Simulation summary

- α-quartz silica [P3221, #154], pair made of a F-on-O substitution and a Zr-on-Si substitution, charge +1, atom: O with 1 Si at 1.62 Å and 1 Zr at 1.90 Å, 1.9 Å from the defect: r2SCAN ΔSCF (remark: such values missed their lab check) O 1s binding energy shift with respect to the pristine bulk -0.11 eV, initial-state contribution to the O 1s core-level shift relative to the perfect crystal 0.64 eV, ΔE_B(O 1s) due to final-state effects (vs. the pristine host) -0.75 eV
- NO/a-InGaZnO4, clean amorphous surface, molecular adsorption, coverage 0.86 nm⁻²: r2SCAN+rVV10 (remark: one small patch, and a learned potential made the glass; a bond of the surface opens) substrate deformation energy E_def,sub 2.09 eV, energy cost of distorting the adsorbate from its free geometry to its adsorbed geometry 1.09 eV, adsorbate-surface interaction energy relative to the deformed fragments -3.66 eV, nonlocal correlation contribution to the adsorption energy (dispersion) -0.19 eV, zero-point vibrational energy difference upon adsorption 0.10 eV, largest harmonic wavenumber of the adsorbed species 1203 cm⁻¹
- gaseous [CuCl]2, name: copper monochloride dimer: ωB97M-V//ωB97X-D3(BJ) vertical IE 9.28 eV
- Zr3Al [Pm-3m]: HSE06 (remark: not checked against measurements) S_F, summed over both spins 20.9 Å⁻², average Fermi velocity 4.69 ×10⁵ m/s, electronic density of states at the Fermi energy, N(E_F) 0.591 states/(eV atom)